First-principles data

monoclinic MoTe₂(001)/PtS(100) by r²SCAN+rVV10 with HSE06 band edges (remark: this method failed a lab check: a barrier's change between two metals on one substrate) → electron barrier 1.32 eV, hole barrier 0.24 eV
GaN(000-1)/LaPt₅ interface by r²SCAN with HSE06 band edges (remark: this method failed its lab check) → electron barrier 2.15 eV, hole barrier 1.00 eV
YCuO₂(11-20) covered by LaMg(110) by r²SCAN+rVV10 → shortest distance across 2.05 Å, interface dipole 1.01 eV
Fm-3m TaN(100) on Pnma LaAsTe(101) by r²SCAN+rVV10 → shortest distance across 2.64 Å, interface dipole -0.74 eV
SiGe(110)/ZrZn₂ interface by r²SCAN → interface energy 0.17 J/m²
PbSe(111) covered by ZnGeO₃(0001) by r²SCAN+rVV10 → work of separation 0.49 J/m², shortest distance across 2.48 Å, interface dipole 0.21 eV
4H-SiC(000-1)/MgRh interface by r²SCAN → interface energy 1.02 J/m²
MgBe₂N₂(0001) covered by ScAlN₂(100) [wurtzite (11-20)] by r²SCAN+rVV10 → work of separation 1.96 J/m², shortest distance across 1.66 Å, interface dipole 1.31 eV
crystalline HfNb/HfO₂ gate stack, interfacial oxygen 7 nm⁻² by r²SCAN (remark: a learned potential made the glass) → work function of the parted electrode 4.158 eV, unrelaxed work of separation 3.130 J/m²
SrSnO₃(001) covered by Nb₂Se(100) by r²SCAN+rVV10 (remark: this method failed a lab check: work of separation) → work of separation 2.58 J/m²
LiNbO₂(0001)/MgNb₂O₆(100) heterojunction by r²SCAN+rVV10 with HSE06 band edges → valence offset (film less substrate) 4.25 eV, conduction offset (film less substrate) 1.43 eV
V₂AlC(0001)/Ta₃N₅(110) by r²SCAN+rVV10 with HSE06 band edges (remark: this method failed a lab check: a barrier's change between two metals on one substrate) → electron barrier 0.33 eV, hole barrier 1.91 eV
TiP₂S₆(100) covered by Ir₃Si₄(100) by r²SCAN+rVV10 → shortest distance across 2.13 Å, interface dipole -0.39 eV
GaAs(001)/YGa₆ interface by r²SCAN → interface energy 0.27 J/m²
Ge₂As₂Te₅(0001)/KPrTe₂(0001) heterojunction by r²SCAN+rVV10 with HSE06 band edges (remark: 4f levels left out) → valence offset (film less substrate) -0.62 eV, conduction offset (film less substrate) -1.77 eV
Ba0.5Sr0.5HfO3/PbSnO3 on PrScO3(001) by a dielectric-dependent hybrid+SOC → hole barrier from the first layer into the second -0.973 eV, calculated first layer's gap 6.011 eV, calculated second layer's gap 3.028 eV
CaF₂(111)/monoclinic BiVO₄(110) heterojunction by r²SCAN+rVV10 with HSE06 band edges → valence offset (film less substrate) -2.84 eV, conduction offset (film less substrate) 3.51 eV
O-terminated diamond(001)/V₃Sn interface by r²SCAN with HSE06 band edges (remark: this method failed its lab check) → electron barrier 2.63 eV, hole barrier 2.67 eV
Hf₀.₆Ta₀.₄O₂.₂/GaN insulator-semiconductor interface by r²SCAN (remark: a learned potential made the glass) → insulator density 7.970 g/cm³, insulator's optical permittivity 3.970
Al0.6875Ga0.3125As/In0.375Al0.625P on GaAs(001) by HSE06+SOC → electron barrier from the first layer into the second -0.249 eV, hole barrier from the first layer into the second 0.436 eV, calculated first layer's gap 1.954 eV, calculated second layer's gap 2.141 eV
NiAs(10-10)/BaSiO₃(001) by r²SCAN+rVV10 with HSE06 band edges (remark: this method failed a lab check: a barrier's change between two metals on one substrate) → electron barrier 3.42 eV, hole barrier 3.04 eV
Ge(001)/ErAu₂ interface by r²SCAN → interface energy 0.82 J/m²
CaMg₂As₂(0001)/TiS₂(0001) heterojunction by r²SCAN+rVV10 with HSE06 band edges → valence offset (film less substrate) -0.03 eV, conduction offset (film less substrate) 1.19 eV
HfO₂(001) (Pbca)/cubic C(100) heterojunction by r²SCAN+rVV10 with HSE06 band edges → valence offset (film less substrate) -3.75 eV, conduction offset (film less substrate) -3.04 eV [experiment: the interface of C with HfO2: valence band offset 2.6 eV (C's edge is the higher, 120 C ALD film on H-terminated diamond), conduction band offset 2.7 eV (in size, 120 C ALD film on H-terminated diamond)]